1. Al3B5As8 in Cm, monoclinic: DFT (LDA) density of states within about 0.4 eV of the Fermi energy 0.125 states/eV per atom
2. (010)-oriented In2Hf2O7 surface in C2/m, monoclinic, 4.5 Å film: DFT-PBEsol ionisation energy 6.6 eV
3. chalcopyrite MgGeP2: HSE06@PBE calculated electronic band gap 2.2 eV; vs experiment: MgGeP2 (sphalerite, F-43m): band gap 2.0 eV
4. (11-20)-oriented MnNiTe2 surface in R-3m, rhombohedral, 3.8 Å film: DFT-PBEsol (remark: doubtful) density of states within about 0.2 eV of the Fermi energy 0.788 states/eV per atom, near-EF spin polarization 76.41 %, largest local spin magnetic moment μ_spin 3.823 μB
5. willemite-II Si3N4, Ga on the Si site (Ga_Si), 1 in 12: DFT-PBEsol (remark: doubtful) total spin moment per cell 0.015 μB, largest local spin magnetic moment μ_spin 0.001 μB
6. Ir2RhCo9 in P-62m, hexagonal: DFT-r2SCAN density of states within about 0.4 eV of the Fermi energy 0.884 states/eV per atom, near-EF spin polarization -54.16 %, largest local spin magnetic moment μ_spin 1.970 μB
7. HfZr in P-6m2, Mo substituting for Zr, 1 in 18: PET-OMat-S (machine-learned potential) ΔE_sub 1.1 eV
8. In4GaBi5 in I-4m2: DFT-PBE cell volume per atom 39 A^3/atom